[r²SCAN] Mg2Cd2TeSe3 (C2), (101) surface plane: surface energy σ = 0.40 J/m²
[r²SCAN] Rb2B2Se7 (C2/c), (010) surface: surface energy σ = 0.17 J/m²
[r²SCAN] La8Sc7AlO24 (P-1), (201) surface plane: surface energy σ = 1.22 J/m²
[r²SCAN] Ni16GeP5 (P-1), (30-1) surface plane, spin-unpolarized: surface energy σ = 1.86 J/m²
[r2SCAN+rVV10] SiBr2Cl2 (C2/c), (201) surface plane: surface energy σ = 0.10 J/m²
[r²SCAN] Y2Sc3Rh2 (C2/m), (101) surface plane: surface energy σ = 1.16 J/m²
[r²SCAN] Pb5Zr2Ti3O15 (Pmm2), (021) surface plane: surface energy σ = 1.00 J/m²
[r²SCAN] Sr3GeO5 (I4cm), (101) surface plane (remark: may be polar): surface energy σ = 1.15 J/m²
[r²SCAN] TaRhSi (Pnma), (112) surface plane: surface energy σ = 2.47 J/m²
[r²SCAN] olivine-type Mg2SiS4 (Pnma), (201) surface: surface energy σ = 0.53 J/m²
[r²SCAN] Ti3Zn3N (Fd-3m), (111) surface plane: surface energy σ = 1.93 J/m²
[r2SCAN+rVV10] CdTiO3 (Pna21), (111) surface: surface energy σ = 1.51 J/m²
[r2SCAN+rVV10] Cs3TeF (Pm-3m), (110) surface plane (remark: may be polar): surface energy σ = 0.68 J/m²
[r2SCAN+rVV10] Cs4MgF6 (R-3c), (12-32) surface plane: surface energy σ = 0.38 J/m²
[r²SCAN] β-W-type Nb3In, (100) surface plane: surface energy σ = 1.98 J/m²
[r²SCAN] GeSiS4 (P21/c), (100) surface plane: surface energy σ = 0.03 J/m²
[r²SCAN] tetragonal spinel Cu2GeO4, (110) surface plane: surface energy σ = 1.21 J/m²
[r²SCAN] FeCo3Ga2 (P4/mmm), (103) surface plane: surface energy σ = 2.00 J/m²
[r²SCAN] hR6-CaSi2, (10-17) surface plane: surface energy σ = 0.82 J/m²
[GGA-PBEsol] CrGe2 (P6222), (11-21) surface plane, spin-unpolarized: surface energy σ = 1.28 J/m²
[r2SCAN+rVV10] PbLaSe3 (P21/c), (111) surface plane (remark: perhaps lowered by a distortion): surface energy σ = 0.28 J/m²
[r²SCAN] Ru2Si (Pnma), (210) surface plane: surface energy σ = 2.26 J/m²
[r²SCAN] Sc4Se3S (P-3m1), (10-10) surface plane: surface energy σ = 0.79 J/m²
[r²SCAN] CaY2Ge4O12 (Cmme), (110) surface (remark: may be polar): surface energy σ = 1.42 J/m²
[r²SCAN] Ba3Ru2O7 (I4/mmm), (001) surface plane: surface energy σ = 0.44 J/m²
[r²SCAN] HfZrIr (Fmmm), (111) surface plane: surface energy σ = 1.94 J/m²
[r²SCAN] Cd2Al2O5 (R3m), (11-20) surface: surface energy σ = 0.42 J/m²
[r2SCAN+rVV10] Cs2PbBi2 (C2/m), (31-1) surface plane: surface energy σ = 0.29 J/m²
[r²SCAN] FeSi-type OsSi (P213), (111) surface plane (remark: may be polar): surface energy σ = 2.54 J/m²
[r²SCAN] CeRhZn2 (Cmcm), (010) surface plane: surface energy σ = 1.26 J/m²
[r²SCAN] Ra3In2(PO4)4 (P21/c), (110) surface plane (remark: may be polar): surface energy σ = 0.81 J/m²
[r²SCAN] La7MnTa8O8N16 (P1), (100) surface plane (remark: may be polar): surface energy σ = 1.45 J/m²